Calculated properties

When the (11-20) surface of GeSi2C2Sn (space group P3m1) (5.3 Å film) is calculated with r2SCAN+D3(BJ)-ATM, the E_vac − E_CBM is 4.52 eV.